Calculated properties

| Formula | Symmetry | System | Method | Remark | Result | expt. |
|---|---|---|---|---|---|---|
| CoAl | R-3m | -0.5% biaxial strain in the (0001) plane | MEAM (force field) | - | energy relative to the unstrained cell 0.288 meV/atom; mean in-plane stress, positive in tension -0.692 GPa | - |
| beta′-AgMg | - | at 12 GPa | PBE+D3(BJ) | - | calculated band gap 0.0 eV | AgMg (Pm-3m) at ambient pressure: band gap 0 eV (metallic, no gap) |
| ordered Bi$_{2}$Se$_{0.5}$S$_{2.5}$ | - | 2D sheet | PBEsol0 | - | calculated smallest direct gap 2.517 eV | - |
| SnWS$_{3}$Se | #156 | - | PBE+D3(BJ) | - | elastic constant C33 47.39 GPa; elastic constant C44 7.52 GPa | - |
| Sr2HfSnO6 | C2/m | at 1.5 GPa | MACE-MPA-0 (machine-learned potential) | - | volume 14 Å³ per atom | - |
| ZrSnSr$_{2}$O$_{6}$ | #123 | - | PBEsol | - | formation energy -2.8 eV per atom | - |
| PbGe$_{5}$C$_{6}$ | #156 | - | PET-MAD-S 1.6 (machine-learned potential) | - | volume 13 Å³ per atom | - |
| Fe5Co2MnNi2 | P4/mmm | -3% uniaxial strain along [100], other dimensions held | PBEsol | - | mean distance to the nearest neighbour 2.392 Å; shortest distance from Mn to its first shell of neighbours 2.397 Å; longest distance from Mn to its first shell of neighbours 2.849 Å | - |
| Al$_{2}$NiCo | #6 | (001) in-plane biaxial strain of +0.8% | PBEsol | - | longest distance from Co to its first shell of neighbours 3.035 Å; strain normal to the (001) plane -0.437 % | - |
| L12 ScGa3 | Pm-3m | on the lattice of ScAl3 | PBE | - | mean distance to the nearest neighbour 2.904 Å; mean distance from the Ga site to its 12 nearest neighbours 2.904 Å | - |
| PbO | - | 2D sheet | PBE0 | - | ionization energy 5.5 eV | - |
| ZnO | - | - | PBEsol | - | calculated band gap 0.7 eV | band gap 3.37 eV (wurtzite) |
| ordered Ge$_{0.25}$Si$_{0.75}$ | #156 | - | LDA | - | lowest optical phonon at the zone centre (negative if imaginary) 82.10 cm⁻¹ | - |
| FeTi | #221 | - | TPSS | - | density of states within about 0.2 eV of the Fermi level 0.250 states/eV per atom; mean Fermi velocity 5.234 10⁵ m/s | - |
| ScBi2FeO6 | R3 | -0.75% uniaxial strain along [0001] | SCAN | not the ground state | largest spin moment on one atom 4.100 μB | - |
| AlGa$_{2}$ScO$_{6}$ | #146 | under uniaxial strain of -2.4% in the [0001] direction | PBEsol | - | electron effective mass 0.38 electron masses | - |
| ZnSe | #156 | - | r2SCAN | - | hole mass (harmonic mean over directions) 0.291 m_e | ZnSe (zincblende, F-43m): hole mass 0.6 m_e |
| 2H-GaAgO$_{2}$ | - | - | PET-OMAD-S (machine-learned potential) | - | elastic constant C44 13.88 GPa; Poisson's ratio (Hill average) 0.360 | - |
| Pd$_{6}$Ge$_{2}$Si | #174 | - | BLYP | - | density of states within about 0.2 eV of the Fermi level 0.219 states/eV per atom | - |
| Ta2Br | C2/m | - | PBEsol | without LO-TO splitting | highest zone-center phonon 188 cm⁻¹ | - |
| MgCdSTe | P3m1 | - | PBE | - | calculated smallest direct gap 0.660 eV | - |
| ordered Ge$_{0.375}$Si$_{0.625}$ | #6 | under uniaxial strain of -1.6% in the [100] direction | PBE | - | volume 21 Å³ per atom | - |
| ZnSn$_{4}$Se$_{5}$ | #139 | - | MACE-MPA-0 (machine-learned potential) | - | lowest optical phonon at the zone centre (negative if imaginary) -109.7 cm⁻¹ | - |
| Cd$_{3}$SeTe$_{2}$ | #119 | - | PBEsol | - | formation energy -0.4 eV per atom | - |